Calculated properties

Ni3B (space group Pnma), (101) surface, no spin by r²SCAN -> electron work function 4.72 eV
rhombohedral Ga1 In1 O2 Sc1 (space group R3̄m) by r²SCAN -> formation energy per atom -2.13 eV per atom
monoclinic Ag1 O4 V1 (space group C2/c) by r2SCAN+U -> elastic shear modulus 26 GPa, elastic modulus (E) 64 GPa
tetragonal As3 Co2 Mg4 P3 Rh5 (space group P4/mmm) by r²SCAN -> formation energy per atom -0.67 eV per atom
Cs3As (space group P63cm), (10-12) surface by r2SCAN+rVV10 (remark: may be polar) -> surface energy 0.31 J/m2
(010) orthorhombic Cd5 Cl1 H1 S5 surface (space group Pmn2₁) by r2SCAN+rVV10 -> semilocal EA 5.02 eV, ionization energy (IE) calculated with a semilocal XC functional 6.64 eV
Sc2TeSe (space group R3m) by r2SCAN+rVV10 -> net spin moment 0.00 Bohr magnetons per atom
orthorhombic Ge1 Hf2 Ir1 Sc1 Si1 (space group Cmcm) by r²SCAN -> theoretical band gap 0.00 eV